Crystal; Space group; Case; Theory; Remark; Result
CoCl2(10-14) slab; -; reaction Co* + N2H4(g) → Co(N2H4)* at a top Co atom (originally bonded to 5 Cl), periodic surface cell, 1.49 nm² in area; ωB97M-V//r²SCAN+rVV10; not checked against measurements; ΔE_rxn for the ligand-uptake step -1.20 eV
bare tetragonal SrTiO3(001), TiO2-ended; -; recoil ejection of O from the surface, kick along the outward normal to the O atom, which has 2 O-Sr and 2 O-Ti bonds to the surface and is outermost, 1.21 nm² cell at 0 K, one trajectory after a recoil of 10.23 eV; r²SCAN molecular dynamics; -; "attractive force drawing O back to the surface after 54.08 fs 0.93 eV/Å; attractive force drawing O back to the surface after 69.53 fs 0.42 eV/Å"
interstitial O atom in the vicinity of the a-HfO2/a-InGa3Zn2O8 interface; -; 3.4 Å from interface 2 in a-HfO2, coordinated by 2 Hf and 1 O in the +2 charge state and by 3 Hf in the -2 charge state; r2SCAN; "one site in one model; a metastable level in HSE06; the glass itself may hold the carrier; the defect moves or rebonds away from this site; its depth differs with its charge; the same calculation in HSE06 missed its lab check"; "thermodynamic transition level ε(0/-1) relative to the valence band maximum of amorphous InGa3Zn2O8 0.65 eV; thermodynamic transition level ε(0/-2) relative to the valence band maximum of amorphous InGa3Zn2O8 0.54 eV; thermodynamic transition level ε(-1/-2) relative to the valence band maximum of amorphous InGa3Zn2O8 0.42 eV"
HfZrO4; Pc; Cr on Hf's site, polar orthorhombic phase, Hf and Zr in alternate (001) planes, charge 0, spin 1, about C1 symmetry, nucleus: O with 1 Cr at 2.12 Å, 2 Zr at 2.14 to 2.34 Å and 1 Hf at 2.25 Å, 2.12 Å from the atom with the most spin; HSE06; -; "oxygen-17 hyperfine interaction tensor eigenvalue closest to zero 0.45 MHz; intermediate-magnitude principal value of the ¹⁷O hyperfine tensor 1.01 MHz; ¹⁷O principal hyperfine coupling constant (largest in magnitude) 5.21 MHz; core contribution to the ¹⁷O Fermi contact term -0.42 MHz"
atomic Cl adsorbate on Si-terminated Mo3Si(110) with a preadsorbed Cl density of 4.4 per nm²; -; slab area 1.35 × 10⁻¹⁴ cm² per cell; rev-vdW-DF2; -; "q_Bader(ads) -0.53 e; adsorption-induced work function change 0.12 eV; highest unscaled harmonic adsorbate frequency ω_max 274 cm⁻¹"
bare monoclinic-phase HfO2 (001) substrate; -; "O atom (bonded to C; 3.0 Å above the adsorbate-free surface's top heavy atom; one of 3 alike) of intact adsorbed Mo(CO)6, surface concentration Γ = 0.95 nm⁻²"; PBEsol ΔSCF on r²SCAN+rVV10 geometries; "its lab check passed, but had no case like this; the surface is metastable, as it has a lower form; a bond of the surface opens"; "EB(O 1s) (adsorbate-free surface E_vac = 0, calibrated to one experimental line) 538.40 eV; binding energy offset of the oxygen 1s photoemission peak from the substrate's own peak 2.22 eV"
LaCl3(10-10) slab; -; reaction La* + 3 Cl* + NMe3(g) → La vacancy + LaCl3(NMe3)(g) at a top La atom (originally bonded to 8 Cl), periodic surface cell, 1.96 nm² in area; ωB97M-V//r²SCAN+rVV10; not checked against measurements; overall reaction energy per atom removed 3.91 eV
amorphous HfO2 on monolayer WSe2; -; "Hf atom (bonded to 7 O at 2.05 to 2.54 Å and 1 F at 2.08 Å; bonded to the added F; 3.0 Å into the amorphous HfO2 from the interface) at an O dangling bond (backed by two Hf) with F in place of the O (charge 0; 1.4 Å into the amorphous HfO2 from the interface) in a stack"; r²SCAN ΔSCF on HSE06+D3(BJ) geometries; "atoms' shifts narrowly missed their lab check; one small model of the interface; the frozen core made Hf's shifts 21% too large in test molecules"; Hf 4f core-level shift relative to the same atom in the defect-free structure 0.24 eV
surface reaction CHC(C)NH2_ads → CHC(C)NH_ads + H_ads on CoSi2(110), Co/Si termination; -; -; harmonic transition-state theory on RPBE//rev-vdW-DF2; -; "lg(k_fwd/s⁻¹) at 200 °C 1.9; lg(k_fwd/s⁻¹) at 300 °C 3.6; lg(k_fwd/s⁻¹) at 400 °C 4.9; common logarithm of the rate constant of the back reaction in s⁻¹ per site, at 300 °C and unit coverages 2.4"
amorphous Ga2O3; -; "Ga atom (bonded to 4 O; 3.73 Å from the defect) at an O vacancy with one H 3.0 Å away (charge -1; as H on metal; the missing O was bonded to 3 Ga; the metals nearest to the vacant site are Ga at 1.5 Å, Ga at 1.8 Å, Ga at 2.3 Å, Ga at 3.2 Å and Ga at 3.5 Å)"; r2SCAN; "such values missed their lab check; a learned potential made the glass; metals trap two of the electrons"; "⁷¹Ga quadrupolar coupling constant C_Q -22.5 MHz; quadrupolar asymmetry parameter ηQ 0.27"
S/4H-SiC(11-20) at 3.7 S per nm², starting from the bare surface; -; reaction H2S(g) → S(surface) + H2(g), periodic surface cell, 1.07 nm² in area; RPA@PBEsol//r²SCAN+rVV10; r2SCAN+rVV10 missed its lab check on metals; average reaction energy from zero to this coverage -1.47 eV
Pca2₁ Hf0.5Zr0.5O2 with 12.5% Ti on the cation sites; -; lattice-matched to the polar phase's (111) plane under +2% biaxial strain, own minimum-energy orientation, cation disorder from a single Hf14Zr14Ti4O64 SQS; r²SCAN+rVV10; not checked against measurements; computed bandgap (counting any defect levels) 3.4 eV
Pt; Fm-3m; interstitial P, under 1 bar of P2, if no compound forms; r²SCAN+rVV10 on rescaled r²SCAN geometries; "not checked against measurements; run without spin, though r2SCAN would give the crystal moments; beyond the dilute limit, so only a formal value"; "log₁₀ solubility of P (P/host atomic ratio) at 100 °C 1.2; log₁₀ solubility of P (P/host atomic ratio) at 400 °C -1.6"
clean (10-10) surface of GaN; -; Al atom (bonded to O and 2 C, and to N of the surface) of intact adsorbed AlMe2(OiPr), surface concentration Γ = 1.01 nm⁻²; r²SCAN ΔSCF on r²SCAN+rVV10 geometries; "not checked against measurements; at best metastable, as a reacted form is lower"; "ΔBE(Al 2p3/2) vs. Al bonded to O and 2 C in AlMe2(OiPr) gas -1.92 eV; initial-state part of the Al 2p3/2 shift (relative to Al bonded to O and 2 C in gaseous AlMe2(OiPr)) -0.38 eV; ΔEFS, final-state contribution to the Al 2p3/2 BE shift relative to Al bonded to O and 2 C in gaseous DMAI -1.54 eV"
O on N's site with added H near the interface of pseudomorphic Al0.25Ga0.75N on GaN(0001); -; 3.4 Å into the Al0.25Ga0.75N from interface 1, the Ga face, (0001), of GaN against Al0.25Ga0.75N; HISS; "one site in one model; its depth differs with its charge; not checked against measurements"; defect passivation energy with a reservoir of H2 molecules and a mid-gap Fermi level in GaN (negative for an exothermic reaction) 1.08 eV
WOF4* dissociation into WOF3* and F* on the Si-terminated (112) surface of tetragonal WSi2 with 18.5 preadsorbed W atoms per nm²; -; slab area 1.24 × 10⁻¹⁴ cm² per cell; rev-vdW-DF2; "this method missed its lab check on clean surfaces' barriers; the layer is metastable; only an estimate, as no saddle converged"; transition-state energy referenced to the vapour-phase reactant -5.41 eV
amorphous multicomponent oxide with In, Ga and Zn cations in a mole ratio of 5:1:3; -; "Ga atom (bonded to 4 O; 3.17 Å from the defect) at interstitial H (charge -1; as H on metal; nearest metals In at 2.0 Å, In at 2.0 Å, Zn at 2.6 Å, Zn at 3.0 Å and Ga at 3.2 Å)"; HSE06 on r²SCAN geometries; "such values missed their lab check; a learned potential made the glass; usually not the lowest form at this charge"; ⁷¹Ga quadrupolar coupling constant C_Q 23.6 MHz
cubic gallium(III) arsenide; -; As vacancy defect paired with a Sn-on-Ga substitution, N↑ − N↓ equivalent to 0 μB at q = +2 and 1 μB at q = +1; DD-r²SCAN; "one charge is never the lowest (negative U); the carrier changes its orbital on the way; from an extrapolated curve; such barriers missed their lab check, and real ones can be far lower"; classical electron capture barrier at charge +2 from the configuration coordinate diagram 0.02 eV
hexagonal La2O3; P-3m1; Cr on La's site, net spin 1 μB at charge +2 and 2 μB at charge +1; DD-r²SCAN; such values missed their lab check; "vertical transition energy for radiative electron capture, initial charge state +2 3.21 eV; Franck-Condon photoionization energy for electron release from charge +1 5.77 eV"
Hf–N bond scission in Hf(OH)3-NH2 (oxidized Hf nitride surface cluster) by aqueous HF in the presence of H3O⁺; -; explicit solvation by 3 extra waters, 1 molar etchant in preassociated form, bond from metal to entering group formed first; PBE0-D3(BJ)/SMD//B3LYP-D4; "this method missed its lab check; includes the metal's uptake of water; the metal may hold too few waters"; "relative Gibbs energy of the pre-reactive complex (25 °C, separated reactants as zero) -154.9 kJ mol⁻¹; Gibbs energy of activation Δ‡G for TS1 measured from the isolated reactants (formation of the Hf-F bond, 25 °C) -111.0 kJ mol⁻¹; relative free energy of the pre-cleavage intermediate carrying a new non-aqua ligand on the metal (25 °C, sum of isolated reactants set to zero) -181.4 kJ mol⁻¹; ΔG‡(TS2) with respect to the separated reactants for Hf–N bond scission at 25 °C -136.1 kJ mol⁻¹; ΔG of the product complex vs. separated reactants (25 °C) -193.8 kJ mol⁻¹"
OH-terminated α-cristobalite SiO2(101), 4.9 single SiOH/nm²; -; "reaction O-WCl4* + H2S → O-WCl3(SH)* + HCl (co-reactant's ligand exchange; following O-H* + WCl5 → O-WCl4* + HCl; the grafted W is bonded to one O and one OH of the surface), slab model with a 1.63 nm² lateral cell"; rev-vdW-DF2//r²SCAN+rVV10; not checked against measurements; "E_ads before reaction (negative = bound) -0.83 eV; E(separated products) − E(separated reactants) 0.02 eV; energy of reaction from isolated reactants to isolated products, at the best site identified -0.13 eV; product-complex energy relative to the separated reactants (products adsorbed, not yet desorbed) -0.10 eV; desorption energy of the gaseous product 0.12 eV"
Al diffusion along the (10-13)[1-210] symmetric tilt grain boundary in hcp Ru; -; -; PBEsol; the same calculation in r2SCAN missed its lab check; "energy of substitutional Al relative to the lowest-energy Al configuration there 0.00 eV; energy of substitutional Al paired with an Ru-site vacancy, relative to the lowest-energy Al state there 2.02 eV"
decomposition of Si3H8* to SiH3SiH2SiH2* and H* on the Sc/Si-terminated (010) surface of ScSi indexed with c < a < b; -; -; harmonic transition-state theory on optB88-vdW//rev-vdW-DF2; "the same calculation in rev-vdW-DF2 missed its lab check on barriers; an adsorbate has partly split; it probably has a faster way to split"; common logarithm of the rate constant of the back reaction in s⁻¹ per site, at 300 °C and unit coverages 8.9
gas-phase dissociative ionization e⁻ + AlH2(NMe2) → AlH2 + NMe2⁺ (rearranged) + 2 e⁻; -; -; PBE0-D3(BJ)//ωB97X-D3(BJ); not checked against measurements; thermochemical threshold at 0 K 9.73 eV